First-principles data

alpha-quartz SiO2 in P3221, P on Si's site next to Sn on Si's site, charge 0, spin 1/2, about C1 symmetry, nucleus: O with 1 Si at 1.59 Å and 1 Sn at 1.97 Å, 1.97 Å from the atom with the most spin / DFT-HSE06 / isotropic ¹⁷O hyperfine coupling a: -52.8 MHz / axial ¹⁷O hyperfine coupling b (A∥ = a + 2b): -4.31 MHz / quadrupole coupling eQVzz/h of ¹⁷O: -5.41 MHz / field-gradient asymmetry η: 0.38 / net spin on the atom (in its Voronoi cell): 0.029 electrons / net s spin on the atom (in its PAW sphere): 0.006 electrons
rutile TiO2 in P42/mnm, Ru on Ti's site, charge 0, spin 1, about D2h symmetry, nucleus: O with 1 Ru at 1.95 Å and 2 Ti at 1.99 Å, 1.95 Å from the atom with the most spin, mean of 2 alike / DD-PBE0 on HSE06 geometries / isotropic ¹⁷O hyperfine coupling a: -0.34 MHz / axial ¹⁷O hyperfine coupling b (A∥ = a + 2b): 4.47 MHz / quadrupole coupling eQVzz/h of ¹⁷O: -3.37 MHz / net spin on the atom (in its Voronoi cell): 0.112 electrons
MgO, Al–N complex (Al_Mg–N_O), charge +1, spin 1/2, about C2v symmetry, nucleus: O with 6 Mg at 2.10 to 2.14 Å, 2.93 Å from the atom with the most spin, mean of 2 alike / r2SCAN on HSE06 geometries (remark: in a test radical the isotropic part was over 25% off the all-electron value) / isotropic ¹⁷O hyperfine coupling a: -13.2 MHz / axial ¹⁷O hyperfine coupling b (A∥ = a + 2b): -8.75 MHz
rutile GeO2, Al–Si complex (Al_Ge–Si_Ge), charge 0, spin 1/2, about Cs symmetry, nucleus: O with 1 Si at 1.78 Å and 2 Ge at 1.90 to 1.95 Å, 2.54 Å from the atom with the most spin, mean of 2 alike / PBEsol on HSE06 geometries / isotropic ¹⁷O hyperfine coupling a: -2.09 MHz / axial ¹⁷O hyperfine coupling b (A∥ = a + 2b): -6.57 MHz / quadrupole coupling eQVzz/h of ¹⁷O: 6.60 MHz / net spin on the atom (in its Voronoi cell): 0.038 electrons
ZnO, Na–vacancy complex (Na_Zn–V_O), charge 0, spin 1/2, about Cs symmetry, nucleus: O with 4 Zn at 1.94 to 2.00 Å, 1.94 Å from the atom with the most spin, mean of 2 alike / PBEsol on HSE06 geometries (remark: this charge is never the stable one) / isotropic ¹⁷O hyperfine coupling a: -16.3 MHz / axial ¹⁷O hyperfine coupling b (A∥ = a + 2b): -3.15 MHz / quadrupole coupling eQVzz/h of ¹⁷O: -1.04 MHz / net spin on the atom (in its Voronoi cell): 0.023 electrons
4H-SiC in P63mc, O on C's site next to Ti on Si's site, 4H polytype, charge +1, spin 1/2, on the hexagonal site of C and the quasi-cubic site of Si, about Cs symmetry, nucleus: O with 3 Si at 1.90 to 1.92 Å and 1 Ti at 2.13 Å, part of the defect, 2.13 Å from the atom with the most spin / DD-PBE0 on HSE06 geometries / isotropic ¹⁷O hyperfine coupling a: -3.40 MHz / axial ¹⁷O hyperfine coupling b (A∥ = a + 2b): -2.83 MHz / quadrupole coupling eQVzz/h of ¹⁷O: 4.09 MHz / net spin on the atom (in its Voronoi cell): 0.037 electrons
monoclinic ZrO2, Hf–Ta complex (Hf_Zr–Ta_Zr), charge 0, spin 1/2, about C1 symmetry, nucleus: O with 1 Ta at 2.01 Å and 2 Zr at 2.10 to 2.16 Å, 2.01 Å from the atom with the most spin / PBEsol on HSE06 geometries / isotropic ¹⁷O hyperfine coupling a: 3.39 MHz / axial ¹⁷O hyperfine coupling b (A∥ = a + 2b): -1.98 MHz / quadrupole coupling eQVzz/h of ¹⁷O: -1.37 MHz / net spin on the atom (in its Voronoi cell): 0.022 electrons
zircon (ZrSiO4), F–F complex (F_O–F_O), charge +1, spin 1/2, about C2 symmetry, nucleus: O with 1 Si at 1.64 Å and 2 Zr at 2.14 to 2.33 Å, 2.33 Å from the atom with the most spin, mean of 2 alike / PBEsol on HSE06 geometries (remark: this charge is never the stable one) / isotropic ¹⁷O hyperfine coupling a: 2.27 MHz / axial ¹⁷O hyperfine coupling b (A∥ = a + 2b): -0.46 MHz / quadrupole coupling eQVzz/h of ¹⁷O: -2.65 MHz / net spin on the atom (in its Voronoi cell): 0.012 electrons
beta-Ga2O3 in C2/m, Mo on Ga's site, charge +2, spin 1/2, on the Ga site with 6 O at a mean 2.00 Å, about Cs symmetry, nucleus: O with 1 Mo at 1.91 Å and 2 Ga at 1.93 Å, 1.91 Å from the atom with the most spin / DFT-HSE06 / isotropic ¹⁷O hyperfine coupling a: 3.38 MHz / axial ¹⁷O hyperfine coupling b (A∥ = a + 2b): 1.98 MHz / quadrupole coupling eQVzz/h of ¹⁷O: 3.81 MHz / field-gradient asymmetry η: 0.14 / net spin on the atom (in its Voronoi cell): -0.012 electrons / net s spin on the atom (in its PAW sphere): -0.001 electrons
alpha-Al2O3 in R-3c, Al-site Ir, charge -3, spin 1/2, about C1 symmetry, nucleus: O with 3 Al at 1.78 to 1.88 Å, 2.55 Å from the atom with the most spin / DFT-HSE06 (remark: this charge is never the stable one) / isotropic ¹⁷O hyperfine coupling a: -16.0 MHz / axial ¹⁷O hyperfine coupling b (A∥ = a + 2b): -3.25 MHz / quadrupole coupling eQVzz/h of ¹⁷O: 2.80 MHz / field-gradient asymmetry η: 0.78 / net spin on the atom (in its Voronoi cell): 0.024 electrons / net s spin on the atom (in its PAW sphere): 0.002 electrons
monoclinic HfO2 in P21/c, C on O's site next to La on Hf's site, charge 0, spin 1/2, on the O site with 4 Hf at a mean 2.20 Å, about C1 symmetry, nucleus: O with 4 Hf at 2.12 to 2.35 Å, 2.6 Å from the atom with the most spin / PBEsol on HSE06 geometries / isotropic ¹⁷O hyperfine coupling a: -10.5 MHz / axial ¹⁷O hyperfine coupling b (A∥ = a + 2b): -4.79 MHz / quadrupole coupling eQVzz/h of ¹⁷O: -1.32 MHz / net spin on the atom (in its Voronoi cell): 0.031 electrons
ordered Hf0.5Zr0.5O2 in Pc, Hf-site Cr, polar orthorhombic phase, Hf and Zr in alternate (001) planes, charge 0, spin 1, about C1 symmetry, nucleus: O with 1 Cr at 1.97 Å, 2 Zr at 2.15 to 2.28 Å and 1 Hf at 2.40 Å, 1.97 Å from the atom with the most spin / r2SCAN on HSE06 geometries (remark: in a test radical the isotropic part was over 25% off the all-electron value) / isotropic ¹⁷O hyperfine coupling a: 3.21 MHz / axial ¹⁷O hyperfine coupling b (A∥ = a + 2b): 4.09 MHz
bixbyite In2O3, Mg–N complex (Mg_In–N_O), charge +2, spin 1, on the In site with 6 O at a mean 2.19 Å, about C1 symmetry, nucleus: O with 1 N at 1.26 Å and 1 Mg at 2.16 Å, 1.26 Å from the atom with the most spin / DFT-HSE06 / isotropic ¹⁷O hyperfine coupling a: -25.4 MHz / axial ¹⁷O hyperfine coupling b (A∥ = a + 2b): 25.7 MHz / quadrupole coupling eQVzz/h of ¹⁷O: -7.59 MHz / field-gradient asymmetry η: 0.01 / net spin on the atom (in its Voronoi cell): 0.562 electrons / net s spin on the atom (in its PAW sphere): 0.009 electrons
HfSiO4 in I41/amd, Al–Si complex (Al_Si–Si_Hf), charge -2, spin 1/2, about C1 symmetry, nucleus: O with 2 Si at 1.65 to 1.77 Å and 1 Hf at 2.25 Å, 1.77 Å from the atom with the most spin / PBEsol on HSE06 geometries / isotropic ¹⁷O hyperfine coupling a: -15.9 MHz / axial ¹⁷O hyperfine coupling b (A∥ = a + 2b): -5.64 MHz / quadrupole coupling eQVzz/h of ¹⁷O: 3.79 MHz / net spin on the atom (in its Voronoi cell): 0.032 electrons
cubic Y2O3 in Ia-3, Si–Zr complex (Si_Y–Zr_Y), charge +1, spin 1/2, on the Y site with 6 O at a mean 2.28 Å and the Y site with 6 O at a mean 2.28 Å, about C1 symmetry, nucleus: O with 4 Y at 2.24 to 2.31 Å, 4.25 Å from the atom with the most spin / r2SCAN on HSE06 geometries (remark: this charge is never the stable one; in a test radical the isotropic part was over 25% off the all-electron value) / isotropic ¹⁷O hyperfine coupling a: -12.6 MHz / axial ¹⁷O hyperfine coupling b (A∥ = a + 2b): -2.64 MHz
hexagonal La2O3 in P-3m1, Al–Zr complex (Al_La–Zr_La), charge 0, spin 1/2, about Cs symmetry, nucleus: O with 1 Zr at 2.05 Å and 3 La at 2.40 to 2.46 Å, 2.05 Å from the atom with the most spin, mean of 2 alike / r2SCAN on HSE06 geometries (remark: this charge is never the stable one; in a test radical the isotropic part was over 25% off the all-electron value) / isotropic ¹⁷O hyperfine coupling a: -5.16 MHz / axial ¹⁷O hyperfine coupling b (A∥ = a + 2b): -4.68 MHz